Crystal & System & Method & Remark & Lower bound on log10(r_uptake on Cu(111) / r_uptake on SiOCH) at 150 °C & Upper limit of log10(R_Cu(111)/R_SiOCH) for uptake at 150 °C \\
\hline
bare Cu(111) against SiOCH (modelled by methylated amorphous SiO2 with 2.8 Si-CH3 and 1.4 OH per nm²) & initial uptake of (2,4-dimethylpentadienyl)(ethylcyclopentadienyl)ruthenium after the inhibitor (dimethylamino)trimethylsilane (100 Pa; a layer with a one-molecule gap in each cell wherever it stays, which leaves SiOCH with none), precursor at 10 Pa & transition-state theory on r²SCAN+rVV10 (no better than guessing on published processes) & this method missed its lab check on sticking probabilities; first steps on ideal surfaces, not a film's selectivity; one patch of a glass that a learned potential made; the limits are for a further step that takes 1 s or no time; the slab may have a lower form; this approach missed its lab check on selectivity; uptake on Cu(111) may be too high; uptake on SiOCH may be too low & 8.6 & 10.1 \\